Calculated properties

According to ωB97X-D3(BJ), the gas-phase protolysis ZrCl2I2 + HI → ZrClI3 + HCl has a first reactant's reacting Zr–Cl bond length of 2.31 angstrom, a Mayer's bond order for the reacting zirconium-chlorine bond in the first-listed reactant of 1.14, an atomic charge of Zr in the first reactant from Hirshfeld population analysis of 0.48 e, a reacting H-I bond distance in reactant 2 of 1.61 angstrom and a MBO of the reacting H–I bond in reactant 2 of 0.99.

According to ωB97X-D3(BJ), the gas-phase formation of ZrH₂Cl₂ and HCl from ZrHCl₃ and H₂ by protonolysis has a first reactant's reacting Zr–Cl bond length of 2.31 angstrom, a Mayer's bond order for the reacting zirconium-chlorine bond in the first-listed reactant of 1.11, an atomic charge of Zr in the first reactant from Hirshfeld population analysis of 0.64 e, a reactive hydrogen–hydrogen bond length in the second reactant of 0.76 angstrom and a Mayer bond order (MBO) of the second reactant's reacting H–H bond of 1.00.

According to ωB97X-D3(BJ), the gas-phase ligand-exchange reaction ZrH₂Cl₂ + BH₃ → ZrH₃Cl + BH₂Cl has a first reactant's reacting Zr–Cl bond length of 2.32 angstrom, a Mayer's bond order for the reacting zirconium-chlorine bond in the first-listed reactant of 1.11, an atomic charge of Zr in the first reactant from Hirshfeld population analysis of 0.67 e, a reacting B-H bond distance in reactant 2 of 1.20 angstrom, a MBO of the reacting B–H bond in reactant 2 of 0.98 and a net atomic charge of B in the second reactant from Hirshfeld analysis of 0.18 e.

At the ωB97X-D3(BJ) level, the reactant complex of the gas-phase ligand exchange ZrH3Cl + AlH3 → ZrH4 + AlH2Cl (singlet) shows a distance between the Zr and Cl atoms whose bond is broken in the reaction of 2.34 angstrom, a Mayer bond order for the zirconium–chlorine bond that undergoes cleavage in the reaction of 1.07, a distance between the Al and H atoms whose bond is broken in the reaction of 1.67 angstrom, a Mayer bond order for the aluminum–hydrogen bond that undergoes cleavage in the reaction of 0.62, a r_Zr–H (bond formed during the reaction) of 2.08 angstrom and a zirconium-hydrogen bond order from Mayer analysis for the bond that the reaction forms of 0.35.